Simulation summary

## orthorhombic Ir₂S₃ (iridium(III) sulfide) (space group Pbcn, no. 60), (010) face, 9.0 Å thin film
DFT-PBEsol results
surface energy γ: 1.52 J/m^2

## hexagonal Ba₅Ca(101̄0) (space group P6̄2m, no. 189), 6.4 Å thin film
HSE12s results
remark: doubtful: the cells may differ in a second way, such as a distortion that only some of them made, so their differences needn't come from the stated change
DOS near EF (about ±0.2 eV): 1.626 states/eV per atom

## monoclinic TaNb₃As₄Se₄ (space group C2, no. 5)
hybrid DFT (HSE06) results
mean atomic volume: 18.6 Å3/atom

## PtNi3 (space group I4/mmm), (100) surface, 3.6 Å film
HSEsol results
remark: doubtful: it includes the strain energy of another functional's geometry
surface energy γ: 2.00 J/m^2

## tetragonal IrCo₁₄Pt (space group P4/mmm, no. 123), Vac_Co⁰ (site 2 of 5), 32-atom host supercell
DFT-PBEsol results
DOS near EF (about ±0.4 eV): 1.268 states/eV per atom
spin polarisation near the Fermi level: -46.71 %
net spin magnetic moment per cell: 46.08 Bohr magnetons
largest on-site spin moment: 1.747 Bohr magnetons

## tetragonal MgLa₂Ni₄Sb₃ (space group P4̄m2, no. 115), Vac_La⁰, 30-atom host supercell
HISS results
DOS near EF (about ±0.4 eV): 0.357 states/eV per atom

## monoclinic Cs₂Li₃Br₅ (space group C2/m, no. 12)
r2SCAN+D3(BJ) results
theoretical widest DOS gap near the Fermi level EF: 5.082 eV
theoretical occupied-unoccupied gap: 5.082 eV

## rhombohedral GeSb₂Te₄ (GST124) (space group R3m, no. 160), Fe_Sb (site 2 of 2), site fraction 1/8
DFT (LDA) results
remark: doubtful: the moment doesn't fit the electron count, so bands are partly filled on this k-mesh
net spin magnetic moment per cell: 4.465 Bohr magnetons
largest on-site spin moment: 3.169 Bohr magnetons

## orthorhombic CuGeNO(010) (space group Pmc2₁, no. 26), 6.7 Å thin film
DFT (r2SCAN) results
surface energy γ: 1.34 J/m^2

## triclinic MgCd₅HgTe₇ (space group P1, no. 1), I_Te (site 5 of 7), site fraction 1/14
DFT (r2SCAN) results
substitutional energy: 0.76 eV

## Cd3Hg2S2Te3 (space group R3m)
PET-OMat-S (machine-learned potential) results
C44: 12.14 GPa
ν_VRH: 0.335
polycrystalline P-wave velocity: 3.041 km s⁻¹
transverse wave speed cT in a polycrystalline solid: 1.513 km s⁻¹
θD from elastic constants: 158.6 K

## orthorhombic Ag₂In(001) (space group Cmcm, no. 63), 9.6 Å thin film
DFT-PBEsol results
surface energy γ: 0.73 J/m^2

## tetragonal Zn₃Se₂Te(100) (space group I4̄m2, no. 119), 4.1 Å thin film
DFT (r2SCAN) results
theoretical min. direct gap: 2.516 eV

## monoclinic Hg₂ZnSTe₂ (space group Cm, no. 8), Vac_S⁰ (next to 1 Hg and 3 Zn), 36-atom host supercell
DFT-PBEsol results
theoretical occupied-unoccupied gap: 0.050 eV

## orthorhombic PuNiC₂(010) (space group Amm2, no. 38), 4.5 Å thin film
DFT (r2SCAN) results
DOS near EF (about ±0.2 eV): 0.687 states/eV per atom
spin polarisation near the Fermi level: 82.35 %
largest on-site spin moment: 4.717 Bohr magnetons

## tetragonal ZrRu₂Si₂(100) (space group I4/mmm, no. 139), 8.1 Å thin film
r2SCAN+SOC results
surface energy γ: 2.56 J/m^2

## tetragonal Ca₂PdIn (space group P4/mmm, no. 123), Cd_In, site fraction 1/8
vdW-DF-cx results
remark: doubtful: it includes the strain energy of another functional's geometry
substitutional energy: 0.18 eV

## trigonal W₂TiMoTe₈ (space group P3m1, no. 156)
r2SCAN+rVV10 results
a-axis lattice constant: 3.587 Å
c-axis lattice parameter: 28.26 Å

## rhombohedral V₇W₆(101̄1) (space group R3̄m, no. 166), 12.6 Å thin film
SG4 results
vacuum work function: 4.21 eV

## hexagonal SrPt₄B (space group P6/mmm, no. 191), Al_Pt (6-fold site), site fraction 1/24
DFT (r2SCAN) results
a-axis lattice constant: 5.549 Å
c-axis lattice parameter: 7.551 Å
⟨dNN⟩ (dopant site, 6-fold coordination): 2.807 Å
per-atom volume change ΔV/V0: 0.368 %

## hexagonal Zr₆GeBi₂ (space group P6̄2m, no. 189)
DFT (LDA) results
theoretical bandgap energy: 0.00 eV

## monoclinic Cd₇ZnSeTe₇ (space group Cm, no. 8), Sb_Te (site 3 of 7), site fraction 1/21
DFT (r2SCAN) results
remark: doubtful: the moment doesn't fit the electron count, so bands are partly filled on this k-mesh
net spin magnetic moment per cell: 0.556 Bohr magnetons
largest on-site spin moment: 0.125 Bohr magnetons

## trigonal Ti₈C₃P₂N₃ (space group P3̄m1, no. 164)
GFN1-xTB (tight binding) results
C44: 94.14 GPa
ν_VRH: 0.311

## monoclinic MgZn₃C₄N₈ (space group C2, no. 5)
M06-2X results
theoretical bandgap energy: 7.05 eV

## Mg6GaAl (space group P4/mmm), Ge substituting for Al, 1 in 4
hybrid DFT (HSE06) results
substitutional energy: -0.37 eV

## trigonal In₃PSb₂(112̄0) (space group P3̄m1, no. 164), 4.0 Å thin film
DFT (r2SCAN) results
theoretical bandgap energy: 0.00 eV

## monoclinic Pt₂Pd₄In (space group C2/m, no. 12)
DFT (LDA) results
DOS near EF (about ±0.2 eV): 0.980 states/eV per atom

## tetragonal La₇Bi₃N₂ (space group I4/mmm, no. 139), Vac_Bi⁰ (12-fold site), supercell size: 24 atoms, reference: pure elements
WC results
remark: doubtful: it includes the strain energy of another functional's geometry
energy of formation: 4.23 eV

## monoclinic Al₅P₄As (space group Cm, no. 8)
DFT (LDA) results
remark: doubtful
effective mass of electrons: 0.32 mₑ

## orthorhombic Pb₂SnS₃(010) (space group Imm2, no. 44), 8.8 Å thin film
DFT (LDA) results
theoretical min. direct gap: 0.362 eV

## cubic Y₂C (diyttrium carbide) (space group Fd3̄m, no. 227)
MS0 results
DOS near EF (about ±0.4 eV): 0.699 states/eV per atom

## trigonal YScPd₂Ga₂(101̄0) (space group P3̄m1, no. 164), 11.4 Å thin film
DFT (r2SCAN) results
surface energy γ: 1.78 J/m^2